Calculated properties

ordered Hf0.5Ti0.5Ge (No. 38) | rev-vdW-DF2 | formation energy: -0.46 eV/atom